crystal; system; theory; remark; contribution of (011) facets to the total surface area [%]
Wulff shape of polar orthorhombic (Pca21) HfO2; polar axis c, bare, built from the faces (001), (010), (011), (100), (101), (110), (111); r²SCAN+rVV10; not checked against measurements; 2